First-principles data

At the PBEsol level, a copper substitutional on platinum (8-fold site) in LaPt4Ga6 (space group P-6m2) (1-in-12 replacement) shows a substitution energy of 1.32 eV.

According to PBEsol, a (110)-oriented Zr2Ni2GaSb surface (space group I-42d) (slab thickness = 6.3 Å) has a work function of 3.96 eV.

According to HSE06, Pt2Co5Al7 (space group P2/m) (remark: doubtful: it includes the strain energy of another functional's geometry) has an energy of formation of -0.74 eV per atom.

At the r²SCAN+SOC level, a (100)-oriented MgPt5Ag2 surface (space group I4/mmm) (slab thickness = 9.8 Å) shows a work function of 4.90 eV.

According to HSE06, a nickel substitutional on ruthenium in Sc3RuAl2 (space group P4/mmm) (1-in-4 replacement) has a density of states within about 0.4 eV of the Fermi level of 0.319 states/eV per atom.

According to SevenNet-l3i5 (machine-learned potential), NiIn2 (space group Fm-3m) has a bulk modulus of 77 GPa.

At the r2SCAN level, a neutral Br interstitial in Ba4PtPdBr2 (space group P2/m) (32-atom cell) shows a density of states within about 0.4 eV of the Fermi level of 0.500 states/eV per atom.

At the r2SCAN level, an antimony substitutional on cadmium in ordered Cd0.25Hg0.5Zn0.25Te (space group P-4m2) (1-in-4 replacement) shows a lattice constant a of 4.565 Å, a lattice constant c of 13.18 Å, a mean distance from the doped site to its 4 nearest neighbours of 2.996 Å and a change in volume per atom of 2.217 %.

At the PBEsol level, a neutral missing molybdenum atom (site 3 of 3) in NbMo5PtAg (space group Pmm2) (pure-element reservoirs, 32-atom supercell) shows a defect formation energy of 1.92 eV.

According to r2SCAN, a neutral missing germanium atom (site 2 of 7) in Sn3Ge7Si2 (space group P3m1) (periodic cell with 36 atoms) has a mean outward shift of the defect site's first shell of neighbours of -0.320 Å and a largest shift of a host atom of 0.573 Å.

According to LDA, a (010)-oriented BeZn2S3 surface (space group Imm2) (slab thickness = 11.0 Å) has an electron affinity of 3.49 eV.

According to LDA, a (100)-oriented Ge2Si surface (space group C2) (H-terminated 8.3 Å slab) has an ionization potential of 4.79 eV.

According to HSE12+SOC, Na2ThF6 (space group P-31m) (remark: doubtful) has a hole mass (harmonic mean over directions) of 6.359 m_e.

According to WC, a neutral missing aluminum atom (4-fold site) in inverse spinel nickel aluminate (space group Imma) (periodic cell with 28 atoms) has a net spin moment of the cell of 5 μB and a largest spin moment on one atom of 1.030 μB.

At the HSE06 level, a (11-20)-oriented MgBeZnTe3 surface (space group P3m1) (slab thickness = 10.6 Å) shows an electron affinity of 3.16 eV.

At the r²SCAN+rVV10 level, the (001) surface of HgPb2Br4 (space group C2/m) (14.4 Å film) shows an ionization potential of 6.55 eV.

At the PBEsol level, a (110)-oriented CdSn4Te5 surface (space group I4) (slab thickness = 13.9 Å) shows an electron affinity of 4.12 eV.

According to r²SCAN+D3(BJ)-ATM, a vanadium substitutional on molybdenum in scheelite-type calcium molybdate (1-in-8 replacement) has a substitution energy of 1.38 eV.

According to BEEF-vdW, Ag3Zn3Al (space group P63/m) (remark: doubtful: it includes the strain energy of another functional's geometry) has an energy of formation of 0.00 eV per atom.

According to r²SCAN+rVV10, Co3InN (space group Pm-3m) has a density of states within about 0.4 eV of the Fermi level of 0.409 states/eV per atom, a spin polarisation near the Fermi level of -53.10 % and a largest spin moment on one atom of 1.117 μB.

At the r2SCAN level, a neutral missing lanthanum atom in LaZrTaN3 (space group P21/m) (pure-element reservoirs, 24-atom supercell) shows a defect formation energy of 3.62 eV.

According to TASK, a zinc substitutional on platinum in TaPt (space group Pmma) (1-in-16 replacement) has a density of states within about 0.4 eV of the Fermi level of 0.671 states/eV per atom.

At the PET-OMat-S+D3(BJ) (machine-learned potential) level, a tin substitutional on tellurium in β-tellurium trioxide (1-in-8 replacement) shows a substitution energy of 1.20 eV.

According to r²SCAN+rVV10, a neutral Pb-on-Se antisite in Pb3SnS3Se (space group R3m) (32-atom cell) (remark: doubtful: the moment doesn't fit the electron count, so bands are partly filled on this k-mesh) has a net spin moment of the cell of 1.775 μB and a largest spin moment on one atom of 0.434 μB.